Calculated properties

compound; symmetry; functional; remark; fractional area of the dominant set of symmetry-equivalent faces on the Wulff polyhedron [%]
Fe8Ni; I4/mmm; DFT (PBEsol); 54% if the elements aren't told apart; 31
Lu4GaS3; I4/mmm; r2SCAN+rVV10; 87% if the elements aren't told apart; 60
Mn4Rh2As3; Amm2; DFT (r2SCAN); 75% if the elements aren't told apart; 38
Fe6Co; R-3m; r2SCAN+rVV10; 27% if the elements aren't told apart; 15